Ra-Zn-Bi compound Ra2ZnBi2 [C2/c], Zn_{i}^×, 30-site supercell, all Δμ = 0 relative to the elemental phases
functional: PET-MAD-S 1.6 (machine-learned potential)
energy of formation: 1.0 eV

La-Pd-In compound La3PdIn11 [P4/mmm], V_{La}^× (12-fold site), 30-site supercell, all Δμ = 0 relative to the elemental phases
functional: r²SCAN
energy of formation: 3.0 eV

Y5Pd2Ag [Fmmm], neutral Pd vacancy, 32-atom cell, from the pure elements
functional: r²SCAN+SOC
remark: doubtful: it includes the strain energy of another functional's geometry
energy of formation: 2.6 eV

Si15C [Cmm2], neutral Si vacancy (site 5 of 7), 32-atom cell, Si-rich
functional: r²SCAN
remark: doubtful: a label or description may not fit the structure that was computed
energy of formation: 3.3 eV